- amorphous 57.8HfO2-26.6SiO2-8.1Lu2O3-7.5Al2O3 (mol%): r2SCAN (remark: a learned potential made the glass) static relative permittivity εr 12.117
- amorphous Ge42As7Te29Se22: r2SCAN (remark: a learned potential made the glass) static relative permittivity εr 21.744
- amorphous As41S59: r2SCAN (remark: a learned potential made the glass) static relative permittivity εr 9.357
- amorphous Ge31Ga9Se33Te27: r2SCAN (remark: a learned potential made the glass) static relative permittivity εr 19.077
- amorphous Si86Al14 oxynitride with 81% N: r2SCAN (remark: a learned potential made the glass) static relative permittivity εr 8.163
- amorphous 68HfO2-32TiO2 (mol%): r2SCAN (remark: a learned potential made the glass) static relative permittivity εr 21.021
- amorphous 67.1HfO2-22La2O3-11SiO2 (mol%): r2SCAN (remark: a learned potential made the glass) static relative permittivity εr 19.720
- amorphous Ta79Ti11Lu10 oxide: r2SCAN (remark: a learned potential made the glass) static relative permittivity εr 21.791
- amorphous 68HfO2-28.9TiO2-3.1Nb2O5 (mol%): r2SCAN (remark: a learned potential made the glass) static relative permittivity εr 22.246
- amorphous Sn71Ga29 oxide: r2SCAN (remark: a learned potential made the glass) static relative permittivity εr 13.446
- amorphous 44.4SiO2-44.4SrO-11.1B2O3 (mol%): r2SCAN (remark: a learned potential made the glass) static relative permittivity εr 7.734
- amorphous 44.8ZnO-21.2In2O3-33.9SiO2 (mol%): r2SCAN (remark: a learned potential made the glass) static relative permittivity εr 10.907